Calculated properties

## YPt2Pd3 (0001) surface (space group R-3m), 14.0 Å thick film
vdW-DF3-opt1 results
electronic DOS in a window of about ±0.2 eV centered on the Fermi energy: 0.847 states/eV per atom